Calculated properties

Within transition-state theory on r2SCAN+rVV10, the reaction Ru(dmpd)2 → C14H21Ru* + H* (by C-H scission; Ru(dmpd)2 = bis(2,4-dimethylpentadienyl)ruthenium) on bare Cu(111) (1.48 nm² cell, gas at 10 Pa) (remark: this method missed its lab check on sticking probabilities) is found to have an Arrhenius activation energy of the reaction from the adsorbed state at 250 °C of 1.02 eV, a log10(A / s⁻¹) for the reaction from the adsorbed state at 250 °C of 12.6, a log k (base 10, k in s⁻¹) for the surface reaction from the adsorbed state at 250 °C of 2.7, a common logarithm of the rate coefficient for the reverse process (per second) at 250 °C of 6.5 and a log10 of the reactive sticking probability at 250 °C of -3.8.

Within transition-state theory on rev-vdW-DF2//r2SCAN+rVV10, the reaction Ru(tmm)(CO)3 → Ru(tmm)(CO)3* (between the inhibitors; Ru(tmm)(CO)3 = tricarbonyl(trimethylenemethane)ruthenium) at a full inhibitor layer of butyl(dimethylamino)dimethylsilane (bound by SiMe2(nBu)(NMe2) → SiC8H20N* + ½ H2; 1.9 per nm²) on bare Ru(0001) (1.57 nm² cell, gas at 10 Pa) (remark: not checked against measurements; from a constrained structure, not a true saddle; the inhibitors move aside, over an unknown barrier; the top may be a constrained point on the way into the layer; with estimated vibrations) is found to have a log k (base 10, k in s⁻¹) for the surface reaction from the adsorbed state at 250 °C of 8.9.

MoCl5 adsorbed on a full inhibitor layer of imidazole (bound by imidazole → C3H3N2* + ½ H2; 6.1 per nm²) on bare W(110) (1.48 nm² cell) was studied in transition-state theory on optB88-vdW//r2SCAN+rVV10 (remark: not checked against measurements; each molecule is taken to wait as the bound ion; the adsorbed precursor is ionized, so this holds only at about one per cell; with estimated vibrations), where its Arrhenius parameter E_a of molecular desorption at 400 °C equals 2.98 eV, its log10[k_des,mol (s⁻¹)] at 250 °C equals -11.9, its log10[k_des,mol (s⁻¹)] at 400 °C equals -5.5 and its log10[k_des,mol (s⁻¹)] at 550 °C equals -1.4.

The reaction Ru(C6H6)(chd·H)* + H2 → RuH(C6H6)* + chd·H2 on amorphous HfO2 (6.7 OH per nm²) after chemisorption of Ru(C6H6)(chd) as O-Ru(C6H6)(chd·H)* at O-H* sites, with no ligand released (supercell area of 1.19 nm²) was studied in rev-vdW-DF2//r2SCAN+rVV10 (remark: not checked against measurements; one patch of a glass that a learned potential made), where its energy of the separated products relative to the separated reactants, with surface annealing equals -0.12 eV.

Within transition-state theory on rev-vdW-DF2//r2SCAN+rVV10, RuO4 adsorbed on a full inhibitor layer of octylphosphonic acid (bound by OctPO3H2 → PC8H18O3* + ½ H2; 5.0 per nm²), less one molecule per cell, on pristine TiN(100) (supercell area of 1.78 nm²) (remark: not checked against measurements; its electronic state is in doubt; with estimated vibrations) is found to have an Arrhenius parameter E_a of molecular desorption at 250 °C of 3.99 eV, a log10[k_des,mol (s⁻¹)] at 150 °C of -29.7, a log10[k_des,mol (s⁻¹)] at 250 °C of -20.6 and a log10[k_des,mol (s⁻¹)] at 350 °C of -14.5.

The reaction AlH3(NMe3) → AlH3* + NMe3 (AlH3(NMe3) = trihydrido(trimethylamine)aluminium) at a full inhibitor layer of (dimethylamino)trimethylsilane (bound by SiMe3(NMe2) + H* → SiC3H9* + C2H7N; 0.7 per nm²) on methylated amorphous SiO2 with 2.8 × 10¹⁴ Si-CH3/cm² and 1.4 × 10¹⁴ OH/cm² (SiOCH model) (supercell area of 1.45 nm²) was studied in HSE06-D3(BJ)//r2SCAN+rVV10 (remark: not checked against measurements; one patch of a glass that a learned potential made; the slab may have a lower form), where its E(adsorbed products) − E(separated reactants) equals 0.16 eV and its reaction energy from the separated reactants to the separated products equals 0.57 eV.

HfCl4 adsorbed on a full inhibitor layer of octylphosphonic acid (bound by OctPO3H2 + NH2* → PC8H18O3* + NH3; 4.3 per nm²), less one molecule per cell, on a-Si3N4 with 4.3 NH2/nm² and 4.3 NH/nm² (supercell area of 1.16 nm²) was studied in rev-vdW-DF2//r2SCAN+rVV10 (remark: not checked against measurements; one patch of a glass that a learned potential made; the reference layer relaxed to a lower form; the slab has a lower form), where its energy of molecular adsorption, with negative values meaning bound equals -0.32 eV.

The reaction RuH(PhEt)* + H2 → RuH(H2)* + PhEt on Si(100)-(2×1), with one H on each dimer atom, carrying the product of Ru(PhEt)(Et-chd) → Ru(PhEt)* + Et-chd (supercell area of 1.18 nm²) was studied in r2SCAN+rVV10 (remark: the precursor's own reaction is doubtful), where its d_TS(Ru–H) of the bond formed in the reaction equals 2.17 angstrom, its smallest of the 6 scissile ruthenium–carbon bond distances at the transition state equals 2.33 angstrom, its longest ruthenium–carbon distance in the transition state among the 6 such bonds broken in the reaction equals 3.39 angstrom, its lower bound on ν_imag of the transition state equals 282 cm-1 and its ZPE correction to the transition-state energy, relative to the separated reactants equals 0.05 eV.

Within transition-state theory on rev-vdW-DF2//r2SCAN+rVV10, tris(tert-butoxy)(hydroxy)silane adsorbed on a full inhibitor layer of aniline (bound by aniline → C6H6N* + ½ H2; 2.6 per nm²), less one molecule per cell, on bare Mo(110) surface (in-plane cell area 1.54 nm², pressure of the gas 10 Pa) (remark: not checked against measurements; with estimated vibrations) is found to have a log₁₀ of the equilibrium fractional surface coverage of the undissociated molecule at 250 °C, reactions excluded of -4.7.

Within r2SCAN+rVV10, an inhibitor layer of trimethoxy(phenyl)silane (bound by SiPh(OMe)3 + H* → SiC8H11O2* + CH4O) on amorphous Al2O3 with 7.2 OH per 100 Å² of surface (supercell area of 1.11 nm²) (remark: this method missed its lab check on layers' densities and losses; one patch of a glass that a learned potential made; sensitive to the site; the full layer is bonded otherwise than a lone molecule; the slab has a lower form) is found to have a saturation coverage, until sites run out or further molecules gain over 0.7 eV less than the first of 1.8 molecules per nm².